First-principles data

At the PBEsol ΔSCF on r²SCAN+rVV10 geometries level, a surface Hf atom (bonded to 6 O, and to O of the adsorbate; 3.0 Å below the adsorbate-free surface's top heavy atom) beside the adsorbed product of the step O-H* + MoO2Cl2 → O-MoO2Cl* + HCl on a-HfO₂ functionalized with OH at 6.7 groups/nm² (adsorbed at a surface density of 0.84 × 10¹⁴ per cm²) (remark: its lab check passed, but had no case like this; one small patch, and a learned potential made the glass; its calibration, in a metal, may not carry over; the product may have lower forms; less sure for a transition metal in a compound) shows a Hf 4f7/2 binding energy (referenced to the vacuum level of the adsorbate-free surface, calibrated to one measured line) of 20.64 eV.
At the HSE06 ΔSCF on r²SCAN+rVV10 geometries level, a Hf atom (in Cl3H2Hf2O3; bonded to 2 O and 3 Cl) of the adsorbed product of the step Hf-O-H* + HfCl4 → Hf-O-HfCl3* + HCl (earlier: HfCl4 binds at O-H and loses Cl as HCl, then H2O replaces the grafted group's Cl with OH, releasing HCl (three times)) on low-cristobalite SiO₂ (101) facet terminated by single silanols at 4.9/nm² (adsorbed at a surface density of 0.61 × 10¹⁴ per cm²) (remark: its lab check passed, but had no case like this; its calibration, in a metal, may not carry over; the product may have lower forms; less sure for a transition metal in a compound) shows a Hf 4f7/2 binding energy (referenced to the vacuum level of the adsorbate-free surface, calibrated to one measured line) of 22.99 eV.